crystal & symmetry & theory & result \\
\hline
La3Fe2Sn4 & C2/m, #12 & DFT-r2SCAN & elastic stiffness constant C44 33.8 GPa; elastic stiffness constant C55 23.6 GPa; elastic stiffness constant C66 50.3 GPa; elastic stiffness constant C15 9.2 GPa; elastic stiffness constant C25 5.2 GPa; elastic stiffness constant C35 -5.7 GPa \\
La3Pd8Au & R3m, #160 & DFT-r2SCAN & per-atom electron population of the occupied Au(5d) states 9.7; occupied Au 5d band centre relative to E_F -4.18 eV \\
PdSe2Cl2 & C2/m, #12 & r²SCAN+rVV10 shifted to the HSE06 gap & refractive index along the b axis at 589 nm 2.81; n at 589 nm along the indicatrix axis 7° from the crystallographic c axis 3.03; n(589 nm) nearly ⊥ bc 3.34 \\
Zr5NbZn4 & P4/mmm, #123 & DFT-r2SCAN & CIELAB lightness L* 78; CIE a* -1; b* coordinate in CIELAB colour space -1; metric chroma C*_ab 1 \\
SrPt2InGe & P4/nmm, #129 & DFT-r2SCAN & reflectance at 450 nm 49 %; reflectance at 550 nm 55 %; reflectance at 633 nm 64 %; reflectance at 650 nm 64 % \\
Sr2PtBi2 & C2/m & r²SCAN+rVV10 & μ_0M_s 0.022 T; electron spin polarisation at ε_F 26 % \\
C10H13ClO2 & P2_1, #4 & DFT-HSE06 & calculated direct band gap 4.70 eV; calculated E_g^SOC 4.69 eV \\
CeFeCl6 & C2/m & r²SCAN+U+rVV10 & calculated band-gap energy 0.8 eV \\